First-principles data

According to r2SCAN meta-GGA, sulvanite-type copper vanadium selenide (initial space group P4̄3m) has an energy relative to the Imm2 structure of -147.4 meV/atom.